Computed values

HSE predicts that Al2CdP4Si (#7) has a calculated VBM–CBM gap of 2.1 eV.
r2SCAN+U predicts that Cr4O9Sb2 (#15) has a ΔHf of -2.0 eV/atom.
r²SCAN predicts that BNb2 (#140) has a volume of 14 Å^3/atom.
r²SCAN predicts that B20InNi21 (#221) has a magnetic moment of 0.0 Bohr magnetons per atom.